[SevenNet-l3i5+D3(BJ) (machine-learned potential)] wurtzite BeS (space group P63mc), +0.75% biaxial strain in the (11-20) plane (remark: without LO-TO splitting): highest-frequency Γ mode without LO–TO splitting = 577 1/cm